Simulation summary

With r²SCAN+rVV10, we obtain for initially bare α-Al2O3(0001), after replacing 5.1 O per nm² by 2 Br each (1.37 nm² cell) (remark: a rebuilt layer, which a real surface needn't reach) a valence band maximum of the slab's upper half relative to vacuum of -7.53 eV and a conduction band edge of the slab's upper half on the absolute (vacuum) scale of -3.83 eV. Calculations on a rearranged form of bare β-Si3N4(0001), after adsorbing 18.7 H per nm² (1.50 nm² cell) with r²SCAN+rVV10 (remark: a rebuilt layer, which a real surface needn't reach) yield a valence band maximum of the slab's upper half relative to vacuum of -5.36 eV and a conduction band edge of the slab's upper half on the absolute (vacuum) scale of -0.66 eV. Calculations on reconstructed SrO-terminated tetragonal SrTiO3(001) after hydroxylation, with bridging OH on two Sr and lattice OH, in which 0.8 OH per nm² have been replaced by F (1.21 nm² cell) with r²SCAN+rVV10 yield a valence band maximum of the slab's upper half relative to vacuum of -5.24 eV and a conduction band edge of the slab's upper half on the absolute (vacuum) scale of -2.66 eV. Calculations on initially bare hexagonal La2O3(0001), after adsorbing 11.6 HCl per nm² (1.20 nm² cell) with HSE06//r²SCAN+rVV10 (remark: a rebuilt layer, which a real surface needn't reach) yield a valence band maximum of the slab's upper half relative to vacuum of -8.16 eV and a conduction band edge of the slab's upper half on the absolute (vacuum) scale of -2.46 eV. Calculations on GaN(10-10) from a bare start, with 2.0 N per nm² substituted, each by 3 Br (0.99 nm² cell) with r²SCAN+rVV10 yield a valence band maximum of the slab's upper half relative to vacuum of -6.82 eV and a conduction band edge of the slab's upper half on the absolute (vacuum) scale of -4.07 eV. Calculations on 4H-SiC(000-1) with one H per top C atom, after an uptake of 1.0 O nm⁻² (0.98 nm² cell) with HSE06//r²SCAN+rVV10 (remark: a rebuilt layer, which a real surface needn't reach; on the hexagonally stacked one of this polytype's two terraces; r2SCAN+rVV10 missed its lab check on level shifts) yield a valence band maximum of the slab's upper half relative to vacuum of -4.42 eV and a conduction band edge of the slab's upper half on the absolute (vacuum) scale of -1.41 eV. With r²SCAN+rVV10, we obtain for α-quartz SiO2(10-10) with 7.6 vicinal silanols per nm², after adsorbing 6.1 HF per nm² (1.31 nm² cell) a valence band maximum of the slab's upper half relative to vacuum of -8.09 eV and a conduction band edge of the slab's upper half on the absolute (vacuum) scale of -1.60 eV. Calculations on hydroxylated monoclinic ZrO2 (001) surface with 7.5 bridging OH/nm², after uptake of 1.9 HF/nm² (1.07 nm² cell) with r²SCAN+rVV10 yield a valence band maximum of the slab's upper half relative to vacuum of -6.96 eV and a conduction band edge of the slab's upper half on the absolute (vacuum) scale of -2.64 eV. With r²SCAN+rVV10, we obtain for Ge(110), each top Ge atom capped by one H, after adsorption of 8.8 H nm⁻² (1.36 nm² cell) (remark: a rebuilt layer, which a real surface needn't reach; this method missed its lab check on level shifts) a valence band maximum of the slab's upper half relative to vacuum of -5.15 eV and a conduction band edge of the slab's upper half on the absolute (vacuum) scale of -3.28 eV. Calculations on initially clean rutile GeO2(110) with 3.7 adsorbed HF molecules per nm² (1.07 nm² cell) with r²SCAN+rVV10 (remark: sensitive to the slab's thickness) yield a valence band maximum of the slab's upper half relative to vacuum of -8.14 eV and a conduction band edge of the slab's upper half on the absolute (vacuum) scale of -4.96 eV.